| Crystal | Symmetry | Method | Result |
|---|---|---|---|
| La4Ge2As | I-42d, #122 | DFT (r2SCAN) | resistivity times mean free path along worst axis 40.7 ×10⁻¹⁶ Ω m²; spin polarisation of current 42 % |
| Pd6CuIn5 | Immm, #71 | DFT (r2SCAN) | resistivity times mean free path along worst axis 11.2 ×10⁻¹⁶ Ω m² |
| BaBi3Fe3TiO12 | R3, #146 | r²SCAN+U | theoretical band gap with spin-orbit coupling 2.58 eV |
| CaLa3In4 | P4/mmm, #123 | DFT (r2SCAN) | unscreened plasma energy of free electrons 3.28 eV; least unscreened plasma energy over polarisations 2.95 eV; lowest plasmon 11.52 eV; plasmonic quality −ε1/ε2 at 633 nm 0.26; sunlight absorbed by an opaque piece 40 %; daylight through a 10 nm film 22 % |